rev-vdW-DF2 run on reaction Ru(tmm)* + O* → Ru(CH2C(CH)CH2)* + OH* on Ru(10-11), tmm: trimethylenemethane finished: C-H distance in the transition state (breaking bond) = 1.48 Å, H-O distance in the transition state (forming bond) = 1.20 Å, magnitude of the transition state's imaginary frequency (rigid slab) = 1471 cm-1, net Bader charge on the adsorbate in the transition state = -1.08 e, zero-point correction to the forward barrier = -0.18 eV